DFT results

gas-phase ion-pair formation e⁻ + W(NtBu)(NMe2) → W(NMe2)⁻ + NtBu⁺ (rearranged) + e⁻ by B2GP-PLYP-D3(BJ)//ωB97X-D3(BJ) (remark: not checked against measurements; a ground state's spin is unsure) -> E<sub>th</sub> (thermochemical, 0 K) 11.30 eV
gas-phase dissociative electron attachment e⁻ + ZnMe(iBu) → ZnMe + iBu⁻ by r2SCAN-D4//ωB97X-D3(BJ) (remark: not checked against measurements) -> E<sub>th</sub> (thermochemical, 0 K) 2.85 eV
the gas-phase dissociative electron attachment e⁻ + ZrCpBr → ZrCp⁻ + Br by PBE0-D3(BJ)//ωB97X-D3(BJ) (remark: not checked against measurements) -> E<sub>th</sub> (thermochemical, 0 K) 4.25 eV
gas-phase ion-pair formation e⁻ + tBuBr → tBu⁺ + Br⁻ + e⁻, parent molecule: tert-butyl bromide by PBE0-D3(BJ)//ωB97X-D3(BJ) (remark: not checked against measurements) -> E<sub>th</sub> (thermochemical, 0 K) 6.33 eV
gas-phase DEA reaction MoI<sub>5</sub> + e⁻ → MoI<sub>4</sub>⁻ + I by B2GP-PLYP-D3(BJ)//ωB97X-D3(BJ) (remark: not checked against measurements) -> E<sub>th</sub> (thermochemical, 0 K) -1.55 eV
gas-phase dissociative ionization e⁻ + GaMe(iBu) → Ga(iBu) + CH3⁺ + 2 e⁻ by CCSD(T)//ωB97X-D3(BJ) (remark: not checked against measurements) -> E<sub>th</sub> (thermochemical, 0 K) 11.25 eV
gas-phase DEA reaction InO<sub>2</sub> + e⁻ → InO⁻ + O by PBE0-D3(BJ)//ωB97X-D3(BJ) (remark: not checked against measurements) -> E<sub>th</sub> (thermochemical, 0 K) 0.26 eV
gas-phase dissociative electron attachment e⁻ + SbMe2 → SbMe + CH3⁻ by B2GP-PLYP-D3(BJ)//ωB97X-D3(BJ) (remark: not checked against measurements) -> E<sub>th</sub> (thermochemical, 0 K) 2.26 eV
gas-phase ion-pair formation e⁻ + SnMeI → SnMe⁺ + I⁻ + e⁻ by B2GP-PLYP-D3(BJ)//ωB97X-D3(BJ) (remark: not checked against measurements) -> E<sub>th</sub> (thermochemical, 0 K) 6.68 eV
dissociative attachment process e + InOI → I⁻ + InO in the gas phase by B2GP-PLYP-D3(BJ)//ωB97X-D3(BJ) (remark: not checked against measurements) -> E<sub>th</sub> (thermochemical, 0 K) -0.53 eV
gas-phase dissociative ionization e⁻ + GeH2(OMe)2 → GeH(OMe)2 + H⁺ + 2 e⁻ by r2SCAN-D4//ωB97X-D3(BJ) (remark: not checked against measurements) -> E<sub>th</sub> (thermochemical, 0 K) 16.94 eV
the gas-phase dissociative ionization e⁻ + Te(iPr)F → Te(iPr) + F⁺ + 2 e⁻ by CCSD(T)//ωB97X-D3(BJ) (remark: not checked against measurements; a structure keeps a stray imaginary mode) -> E<sub>th</sub> (thermochemical, 0 K) 20.94 eV
the gas-phase dissociative electron attachment e⁻ + MoO2H2 → MoO2H⁻ + H by PBE0-D3(BJ)//ωB97X-D3(BJ) (remark: not checked against measurements) -> E<sub>th</sub> (thermochemical, 0 K) 0.65 eV
dissociative ionization of gas-phase PI<sub>2</sub> by electron impact to give PI⁺ + I + 2e⁻ by r2SCAN-D4//ωB97X-D3(BJ) (remark: not checked against measurements) -> E<sub>th</sub> (thermochemical, 0 K) 10.80 eV
gas-phase dissociative ionization e⁻ + Se(vinyl)Cl → Se(vinyl) + Cl⁺ + 2 e⁻ by r2SCAN-D4//ωB97X-D3(BJ) (remark: not checked against measurements) -> E<sub>th</sub> (thermochemical, 0 K) 15.56 eV
the gas-phase dissociative electron attachment e⁻ + MoCp2Br2 → MoCp2Br + Br⁻ by PBE0-D3(BJ)//ωB97X-D3(BJ) (remark: not checked against measurements) -> E<sub>th</sub> (thermochemical, 0 K) -0.88 eV
the gas-phase dissociative electron attachment e⁻ + AlMe(OMe)2 → AlMe(OMe)⁻ + OCH3 by B2GP-PLYP-D3(BJ)//ωB97X-D3(BJ) (remark: not checked against measurements) -> E<sub>th</sub> (thermochemical, 0 K) 3.93 eV
gas-phase dissociative ionization e⁻ + MoCl2(OMe) → MoCl2⁺ + OCH3 + 2 e⁻ by PBE0-D3(BJ)//ωB97X-D3(BJ) (remark: not checked against measurements) -> E<sub>th</sub> (thermochemical, 0 K) 12.35 eV
dissociative attachment process e + C<sub>2</sub>F<sub>3</sub>Cl → Cl⁻ + C<sub>2</sub>F<sub>3</sub> in the gas phase, parent molecule: chlorotrifluoroethylene by r2SCAN-D4//ωB97X-D3(BJ) (remark: not checked against measurements) -> E<sub>th</sub> (thermochemical, 0 K) 0.48 eV
electron-induced loss of a singly charged chlorine cation from gas-phase GaCl<sub>2</sub>I leaving neutral GaClI and 2 free electrons by CCSD(T)//ωB97X-D3(BJ) (remark: not checked against measurements) -> E<sub>th</sub> (thermochemical, 0 K) 16.97 eV
gas-phase ion-pair formation e⁻ + Ir(Me-amd)(CO)2 → Ir(CO)2⁻ + Me-amd⁺ (rearranged) + e⁻, Me-amd: N,N'-dimethylacetamidinato by r2SCAN-D4//ωB97X-D3(BJ) (remark: not checked against measurements) -> E<sub>th</sub> (thermochemical, 0 K) 10.35 eV
gas-phase electron-impact dissociative ionization RuI<sub>2</sub>(CO) + e⁻ → CO⁺ + RuI<sub>2</sub> + 2e⁻ by CCSD(T)//ωB97X-D3(BJ) (remark: not checked against measurements) -> E<sub>th</sub> (thermochemical, 0 K) 15.51 eV
dissociative ionization of gaseous AlCl by electron impact to give Al + Cl⁺ + 2 e⁻ by CCSD(T)//ωB97X-D3(BJ) (remark: not checked against measurements) -> E<sub>th</sub> (thermochemical, 0 K) 18.07 eV
gas-phase dissociative ionization e⁻ + GaHMeCl → GaHCl + CH3⁺ + 2 e⁻ by B2GP-PLYP-D3(BJ)//ωB97X-D3(BJ) (remark: not checked against measurements) -> E<sub>th</sub> (thermochemical, 0 K) 12.93 eV